r²SCAN run on Rb₅H₃Cl₂ [C2/m], neutral hydrogen vacancy (6-fold site), simulation box of 30 atoms finished: mean outward shift of the defect site's first shell of neighbours = 0.108 Å, largest shift of a host atom = 0.112 Å
r²SCAN run on Pt₂CaO₄ [P4₂/mmc], neutral platinum on the calcium site, simulation box of 28 atoms finished: mean outward shift of the defect site's first shell of neighbours = -0.201 Å, largest shift of a host atom = 0.386 Å
PBEsol run on GaCo₂Fe [P4/mmm], neutral gallium on the cobalt site, simulation box of 32 atoms finished: mean outward shift of the defect site's first shell of neighbours = 0.059 Å, largest shift of a host atom = 0.102 Å
r²SCAN run on ordered GaAs₀.₄Sb₀.₆ [Cm], neutral gallium vacancy (site 3 of 5), simulation box of 30 atoms finished: mean outward shift of the defect site's first shell of neighbours = -0.203 Å, largest shift of a host atom = 0.369 Å